Computed values

| compound | symmetry | method | result |
|---|---|---|---|
| MgZr2ScRu2 | P4/mmm | DFT (r2SCAN) | atomic volume 18.7 Å³ per atom |
| Ga2AlNAs2 | P3m1 | DFT (r2SCAN) | volumetric mass density 4.867 g/cm3; avg. NN distance rNN 2.193 Å; unit cell dimension a 3.752 Å; c 18.49 Å; mean bond length between the As site and its 4 nearest neighbours 2.390 Å |